Computed values

r2SCAN+D3(BJ) predicts that Hf1 S8 Sn3 (C2/m) has an average layer-to-layer distance of 5.943 Å.
r2SCAN+D3(BJ) gives S3 Se3 Sn2 Zr1 (Cm) an average layer-to-layer distance of 6.098 Å.
rev-vdW-DF2 gives Sn4SSe2Te (Pm) an average layer-to-layer distance of 11.70 Å.
PBE+D3(BJ) gives In2 Sb2 Se3 Te3 (Cm) an average layer-to-layer distance of 9.435 Å.
PBE+D3(BJ) predicts that Ga1 In1 Se2 (Pm) has an average layer-to-layer distance of 8.150 Å.
r2SCAN+D3(BJ) predicts that Mo1 Se1 Te1 (C2/m) has an average layer-to-layer distance of 6.894 Å.
PBE+D3(BJ) predicts that TaWSe4 (Cm) has an average layer-to-layer distance of 6.253 Å.
PBE+D3(BJ) predicts that NbWO4 (Cm) has an average layer-to-layer distance of 4.912 Å.
PBE+D3(BJ) predicts that Mo2V2Se3Te5 (Pm) has an average layer-to-layer distance of 12.64 Å.
rVV10 gives Mo1 O6 W1 (Pm) an average layer-to-layer distance of 7.089 Å.
PBE+D3(BJ) gives Hf1 S8 Sn2 Ta1 (P2/m) an average layer-to-layer distance of 5.731 Å.